amorphous Ga-Zn oxide (Ga:Zn = 2:1), Ga atom (bonded to 4 O at 1.80 to 1.87 Å), defect-free, quenched sample 4 / HSE06 on r2SCAN geometries (remark: such values missed their lab check; a learned potential made the glass) / ⁷¹Ga QCC (C_Q) 14.0 MHz
amorphous gallium-zinc oxide (1:5 Ga:Zn), Ga atom (bonded to 4 O; 2.53 Å from the defect) at interstitial H (charge -1; as a hydroxyl; nearest metals Ga at 2.2 Å, Ga at 2.5 Å, Zn at 2.6 Å, Zn at 2.6 Å and Zn at 2.9 Å) / LAK on r2SCAN geometries (remark: such values missed their lab check; a learned potential made the glass; it may ionize in a larger cell; metals trap two of the electrons, and in HSE06 such forms are almost never as stable as charge +1) / ⁷¹Ga QCC (C_Q) -18.4 MHz
amorphous Ga-Zn oxide (Ga:Zn = 5:1), Ga atom (bonded to 4 O; 3.02 Å from the defect) at interstitial H (charge +1; as a hydroxyl; nearest metals Ga at 2.4 Å, Ga at 2.4 Å, Ga at 2.8 Å, Ga at 3.0 Å and Ga at 3.1 Å) / HSE06 on r2SCAN geometries (remark: such values missed their lab check; a learned potential made the glass; the sign means little, as η is near 1) / ⁷¹Ga QCC (C_Q) -18.8 MHz
amorphous Ga2O3, Ga atom (bonded to 4 O; 3.62 Å from the defect) at an O vacancy holding one H (charge +1; as H on metal; the missing O was bonded to 3 Ga; nearest metals Ga at 1.9 Å, Ga at 2.0 Å, Ga at 2.4 Å, Ga at 2.8 Å and Ga at 3.6 Å) / r2SCAN (remark: such values missed their lab check; a learned potential made the glass) / ⁷¹Ga QCC (C_Q) 31.4 MHz / ηQ 0.79